According to r2SCAN meta-GGA, AgZn2Al2 in R-3m, no. 166 has a magnetic moment per atom of 0.00 μ_B/atom.
At the r²SCAN+rVV10 level, YMnSi in P4/nmm, no. 129 shows a magnetic moment per atom of 0.00 μ_B/atom.
According to HSE06 hybrid DFT, kotoite (Mg3(BO3)2) has a theoretical band-gap energy of 7.34 eV.
According to r2SCAN meta-GGA, the (21-30) surface of CaIn2P2 in P63/mmc has a γ_surf of 0.84 J m⁻².
According to HSE06 hybrid DFT, Hf24SnGe7O64 in P-42m, no. 111 has a theoretical band-gap energy of 6.15 eV.
According to r²SCAN+rVV10, Ti4ZnBi2 (110) in I4/mcm, no. 140 has a work function Φ of 4.72 eV.
At the r²SCAN+rVV10 level, the neutral oxygen vacancy (VO) in α-AlAsO4 (oxygen-rich environment) shows an E_form of 3.51 eV.
According to r2SCAN meta-GGA, Au7Sb (211) in Fm-3m, no. 225 has a γ_surf of 0.66 J m⁻².
According to r2SCAN meta-GGA, Ti3P-type Ta3Si has an elastic shear modulus of 96 GPa and a modulus of elasticity in tension of 252 GPa.
At the r²SCAN+rVV10 level, Cd2Sn2Sb3P in C2 shows a theoretical band-gap energy of 0.08 eV.
At the r2SCAN meta-GGA level, VMn2B4 (112) in Immm, no. 71 shows a γ_surf of 2.55 J m⁻².
According to r2SCAN meta-GGA, Y2Zn3Ge in Pmc21 has a heat of formation of -0.61 eV atom⁻¹.
According to r²SCAN+U, MgGa8V7O24 in P-3m1, no. 164 has an elastic shear modulus of 81 GPa and a modulus of elasticity in tension of 215 GPa.
According to r²SCAN+rVV10, the (150) surface of CsLuZnSe3 in Cmcm has a γ_surf of 0.44 J m⁻².
At the r²SCAN+rVV10 level, Ti(NO3)4 in P21/c, no. 14 shows an elastic shear modulus of 7 GPa and a modulus of elasticity in tension of 19 GPa.
According to r2SCAN meta-GGA, ReGaGe (110) in P4/nmm, no. 129 has a γ_surf of 1.92 J m⁻².